## MnFeN2 in I-42d
r²SCAN results
ΔEf: -0.33 eV atom⁻¹

## C15 ScAl2 in Fd-3m
the RPA on formation and cohesion (on PBEsol's orbitals) results
formation energy E_f at the RPA level: -0.50 eV atom⁻¹
RPA cohesive energy: 3.84 eV atom⁻¹
experiment: formation enthalpy = -141.6 kJ/mol (reaction calorimetry)